Calculated properties

Task: estimate the r²SCAN+rVV10 result for WSi2(001) on top of SrV2O6(100).
Answer: minimum atom–atom distance between film and substrate 1.61 Å and interfacial dipole -1.69 eV